Computed values

At the DFT-r2SCAN level, orthorhombic BRh2 (space group No. 62) shows a density of 10.45 g/cm³, an energy above competing phases of 83 meV/atom, a cohesive energy of 5.92 eV/atom and a states at Fermi level of 0.77 per eV per atom.

According to DFT-r2SCAN, rhombohedral O3W (space group No. 161) has a density of 7.13 g/cm³, an energy above competing phases of 10 meV/atom and a cohesive energy of 6.43 eV/atom. Experimentally, O3W (P21/c) has a cohesive energy of 2439.8 kJ/mol (enthalpy of atomisation at 298.15 K). Experimentally, O3W (monoclinic, P21/c) has a density of 7.2 g/cm³.

According to BEEF-vdW, orthorhombic Sn5Sr3 (space group No. 63) has a density of 5.41 g/cm³, an energy above competing phases of -8 meV/atom and a states at Fermi level of 0.45 per eV per atom.

At the DFT-r2SCAN level, triclinic CaGe2O5 (space group No. 2) shows a density of 4.83 g/cm³, an energy above competing phases of 6 meV/atom and a cohesive energy of 5.26 eV/atom. In the lab, CaGe2O5 (phase not stated) shows a density of 4.86 g/cm³.